First-principles data

Within HSE06 hybrid DFT, Cd₂SnGeP₄ (space group I4̄) is found to have a calculated energy band gap of 1.41 eV.